- LaCuPO (P4/nmm): r2SCAN+rVV10 density 6.15 g/cm³, energy above competing phases 32 meV/atom, cohesive energy 5.67 eV/atom, states at Fermi level 0.37 per eV per atom